First-principles data

| Crystal | Space group | System | Method | Interatomic distance d_C–Mo from the defect C, averaged over 3 adjacent Mo atoms [Å] | d(P–C) at the defect [Å] |
|---|---|---|---|---|---|
| 2H-MoS2 | P63/mmc | C on S's site next to P on S's site, 2H polytype, at the measured lattice, charge -1, C3v symmetry | HSE06 hybrid DFT | 2.008 | 2.067 |